Task: estimate the DFT (r2SCAN) result for a neutral Vac_Sn center (next to 1 As and 5 Sb) in Sn₃Sb₂As (I4/mmm) (30-atom cell).
Answer: DOS within ~0.4 eV of E_F 0.449 states/eV per atom

Task: estimate the DFT (PBEsol) result for AuCuSi (F-43m) (remark: doubtful).
Answer: DOS within ~0.4 eV of E_F 0.388 states/eV per atom

Task: estimate the optB86b-vdW result for an Al_Ni center (14-fold site) in Ni₂Ge (dinickel germanide) (P6₃/mmc) (25% Al).
Answer: DOS within ~0.4 eV of E_F 0.370 states/eV per atom

Q: What does SCAN+rVV10 give for ScMnCo₂C (P4/mmm)?
A: The DOS within ~0.4 eV of E_F is 0.552 states/eV per atom, the spin polarisation in the vicinity of the Fermi level is -19.90 % and the max. atomic spin moment m_s is 1.860 Bohr magnetons.

Q: What does DFT (r2SCAN) give for In₆GaTe₄Se₃ (Cm)?
A: The DOS within ~0.4 eV of E_F is 0.374 states/eV per atom.

Task: estimate the DFT (r2SCAN) result for NpCuPO (P4/nmm).
Answer: DOS within ~0.4 eV of E_F 0.493 states/eV per atom, spin polarisation in the vicinity of the Fermi level 87.78 % and max. atomic spin moment m_s 3.165 Bohr magnetons

Q: What does DFT (r2SCAN) give for MgZr₃Ti₂ (P4/mmm)?
A: The DOS within ~0.4 eV of E_F is 1.038 states/eV per atom.

Task: estimate the hybrid DFT (HSE06) result for a Mn_Ni center (site 3 of 4) in Ca₃Ni₈In (R3m) (12.5% Mn).
Answer: DOS within ~0.4 eV of E_F 0.307 states/eV per atom, spin polarisation in the vicinity of the Fermi level 8.42 %, total magnetic moment per cell 7.277 Bohr magnetons and max. atomic spin moment m_s 4.007 Bohr magnetons

Q: What does DFT (r2SCAN) give for a Hf_Ta center (site 1 of 4) in Ti₃Ta₄SiC₄ (P3m1) (1 in 16)?
A: The DOS within ~0.4 eV of E_F is 0.417 states/eV per atom.

Q: What does HISS give for Fr₂KCdF₆ (I4/m) (remark: doubtful: the average over energy may be far from the value at the Fermi level itself, and can even change the other way)?
A: The DOS within ~0.4 eV of E_F is 0.536 states/eV per atom.

Q: What does r2SCAN+SOC give for Sr₂ScIr₄Ge₃ (P-4m2)?
A: The DOS within ~0.4 eV of E_F is 0.445 states/eV per atom.

Q: What does vdW-DF-cx give for a S_N center (next to 1 Cr, 1 Ti and 4 W) in TiWCr₂N₂ (P4mm) (1 in 8)?
A: The DOS within ~0.4 eV of E_F is 0.513 states/eV per atom.